r2SCAN meta-GGA gives the 99Ru Mössbauer resonance in orthorhombic Mn3Ru4Ga (space group #47) an average Mössbauer isomer shift (IS) referenced to ruthenium metal of -0.23 mm/s.
r2SCAN meta-GGA gives monoclinic Rb2Ba2NpO6 (space group #12) a ΔE_f of -2.73 eV/atom.
r2SCAN meta-GGA predicts that tetragonal Mg2PtIn8 (space group #123) has a volume per atom of 23.5 A^3/atom.
r2SCAN meta-GGA predicts that Chevrel-phase SmMo6S8 has a partial DOS of Sm 5d states at E_F per eV and Sm atom of 0.15, a partial DOS of Mo 4d states at E_F per eV and Mo atom of 0.66 and a partial DOS of S 3p states at E_F per eV and S atom of 0.18.